Calculated properties

With WC, we obtain for C14 TaCo2 (P63/mmc) (no spin) a DOS within ~0.4 eV of EF of 1.449 states/eV per atom.
Calculations on SnSi7C4Ge4 (P3m1) (-1.6% biaxial strain in the (0001) plane) with PBE yield a DOS within ~0.4 eV of EF of 0.173 states/eV per atom.
Calculations on tellurium (Pm3̄m) (under 4 GPa pressure) with WC yield a DOS within ~0.4 eV of EF of 0.499 states/eV per atom.
With RPBE, we obtain for La₂PbSnS₆ (P2₁/c) (-2.4% strain applied along the [100] axis) a DOS within ~0.4 eV of EF of 0.206 states/eV per atom.
With r2SCAN, we obtain for Al3B5As8 (P3m1) a DOS within ~0.4 eV of EF of 0.310 states/eV per atom.
Calculations on HfVAlC (P3m1) (P3m1 site ordering, fraction of unlike pairs = 50%) with LDA (VWN) yield a DOS within ~0.4 eV of EF of 0.517 states/eV per atom.
Calculations on Ta₅NbC₆ (Pmmm) with r2SCAN+rVV10 yield a DOS within ~0.4 eV of EF of 0.296 states/eV per atom.
With PBE, we obtain for Ga₂AlB₃As₆ (P3m1) a DOS within ~0.4 eV of EF of 0.396 states/eV per atom.
With r2SCAN, we obtain for Ta₃CN₂ (C2/m) (+0.5% strain applied along the [100] axis) a DOS within ~0.4 eV of EF of 0.340 states/eV per atom, an E(ε) − E(0) of 0.291 meV atom⁻¹ and a uniaxial normal stress (compression negative) of 1.951 GPa.
With revTPSS, we obtain for Nb₂ZrMoO₈ (Pmm2) (remark: doubtful) a DOS within ~0.4 eV of EF of 0.406 states/eV per atom and a degree of spin polarisation around EF of 63.25 %.
Calculations on KYAg₁₀ (P6/mmm) with vdW-DF yield a DOS within ~0.4 eV of EF of 0.411 states/eV per atom.
With PBE, we obtain for SrMg₄Al (P6̄m2) a DOS within ~0.4 eV of EF of 0.408 states/eV per atom.